DFT results

compound	symmetry	theory	result
Sn4Cd5PbSe2Te8	Amm2, orthorhombic	r2SCAN	mean interatomic distance between cadmium and its 6 nearest neighbouring atoms 3.086 angstrom
ZnCdSb2Te4Cl2	C2/m	HSE06	mean interatomic distance between cadmium and its 6 nearest neighbouring atoms 2.995 angstrom; mean interatomic distance between zinc and its 6 nearest neighbouring atoms 2.675 angstrom